Calculated properties

crystal; space group; method; result
AlRhV2O8; Cm, no. 8; r2SCAN; energy relative to competing phases 42 meV per atom
ZrZnIn2; P4/mmm; r2SCAN; "energy relative to competing phases 5 meV per atom; electronic density of states at the Fermi level N(EF) 0.24 per eV per atom"
Ga2SnSiS6; P1; r²SCAN+rVV10; energy relative to competing phases 18 meV per atom
PdBr2F; Immm; r²SCAN+rVV10; energy relative to competing phases 5 meV per atom
Ni3Cd2S2; R-3m; r2SCAN; "energy relative to competing phases 57 meV per atom; electronic density of states at the Fermi level N(EF) 0.38 per eV per atom"
Al(SCN)S; P-1, no. 2; r²SCAN+rVV10; energy relative to competing phases 178 meV per atom
Bi2O3; C2/m, no. 12; r2SCAN; energy relative to competing phases 86 meV per atom
K5Pd2As2; Cmcm, no. 63; r²SCAN+rVV10; "energy relative to competing phases 12 meV per atom; electronic density of states at the Fermi level N(EF) 0.33 per eV per atom"
ZnNH; P4/nmm, no. 129; rev-vdW-DF2; energy relative to competing phases 66 meV per atom
Tl4TiS4; P-1, no. 2; r²SCAN+rVV10; energy relative to competing phases 7 meV per atom
Li2PbSn2; Cmmm, no. 65; r2SCAN; "energy relative to competing phases 52 meV per atom; electronic density of states at the Fermi level N(EF) 0.34 per eV per atom"
La6InGa; P4/mmm, no. 123; r²SCAN+rVV10; "energy relative to competing phases 31 meV per atom; electronic density of states at the Fermi level N(EF) 1.51 per eV per atom"
BaNdBi6; Fm-3m, no. 225; r²SCAN+rVV10; energy relative to competing phases 77 meV per atom
NiIr5; P-6m2, no. 187; r²SCAN+rVV10; "energy relative to competing phases 45 meV per atom; electronic density of states at the Fermi level N(EF) 0.89 per eV per atom"
LuAgS2; I41md, no. 109; r²SCAN+rVV10; energy relative to competing phases 17 meV per atom
Li3PH2; Pmc21, no. 26; r²SCAN+rVV10; energy relative to competing phases 17 meV per atom
KBr2Cl; P2/m, no. 10; r²SCAN+rVV10; energy relative to competing phases 28 meV per atom
Ca4Ga3Si5; Fmm2, no. 42; r2SCAN; "energy relative to competing phases 26 meV per atom; electronic density of states at the Fermi level N(EF) 0.32 per eV per atom"
(H3O)PbI3; Ama2; r2SCAN; energy relative to competing phases 17 meV per atom
RbTl2In2Br5; P2, no. 3; r²SCAN+rVV10; energy relative to competing phases 25 meV per atom
Ag2Hg9Sb4I8; P-4, no. 81; r2SCAN; energy relative to competing phases 33 meV per atom
IrTeI; C2/m, no. 12; r²SCAN+rVV10; energy relative to competing phases 41 meV per atom
Tl2IBr; P63/mmc, no. 194; r²SCAN+rVV10; energy relative to competing phases 29 meV per atom
MoSBr; F-43m; r2SCAN; energy relative to competing phases -24 meV per atom
NaAgO2; Pnma, no. 62; r²SCAN+rVV10; energy relative to competing phases 50 meV per atom
CaThIr2P2; P-3m1, no. 164; r2SCAN; "energy relative to competing phases 64 meV per atom; electronic density of states at the Fermi level N(EF) 0.67 per eV per atom"
LiGeBO4; P63, no. 173; r²SCAN+rVV10; energy relative to competing phases 105 meV per atom
Na3MgPd2Cd4; P4/mbm, no. 127; r2SCAN; "energy relative to competing phases 65 meV per atom; electronic density of states at the Fermi level N(EF) 0.32 per eV per atom"
S3O8; P1, no. 1; r²SCAN+rVV10; energy relative to competing phases 35 meV per atom
Li2MgF4; C2/m; rev-vdW-DF2; energy relative to competing phases 23 meV per atom
AcCuPb; P63/mmc, no. 194; r2SCAN; energy relative to competing phases 8 meV per atom
NaH; P63/mmc; r2SCAN; energy relative to competing phases 37 meV per atom